[HSE06] orthorhombic NiPdCo4(010) surface (space group No. 38), slab thickness = 3.8 Å (remark: doubtful: the run may have ended in a false, metastable or unconverged electronic or spin state): near-Fermi-level density of states (DOS, window half-width ≈ 0.2 eV) = 0.184 states/eV per atom, spin polarization ratio near the Fermi energy = 18.64 %, maximum local spin moment = 2.312 μB